First-principles data

Calculations on WMoS4 (Cmm2) with HSE06+SOC yield a undoped Seebeck coefficient with scattering by density of states (900 K) of 626 μV/K.
Calculations on C10H8AgN3O2 (P2/c) with r2SCAN+SOC (remark: The undoped crystal's own electrons and holes change the coefficient by 10 μV/K or more up to 10¹⁹ per cm³ at 900 K, and the second set's often at heavier doping and lower temperature too. Those values hang on the gap, and on giving electrons and holes the same relaxation time. r2SCAN usually makes a gap too narrow. HSE06 gives these bands a gap of 2.16 eV) yield a undoped Seebeck coefficient with scattering by density of states (600 K) of 381 μV/K and a undoped Seebeck coefficient with scattering by density of states (900 K) of 366 μV/K.
Calculations on Zr3Ni4Ge4 (Immm) with HSE06+SOC yield a undoped Seebeck coefficient with scattering by density of states (300 K) of 82 μV/K, a undoped Seebeck coefficient with scattering by density of states (600 K) of 80 μV/K and a undoped Seebeck coefficient with scattering by density of states (900 K) of 62 μV/K.
Calculations on Ba3TiS5 (I4/mcm) with r2SCAN+SOC yield a undoped Seebeck coefficient with scattering by density of states (900 K) of 776 μV/K.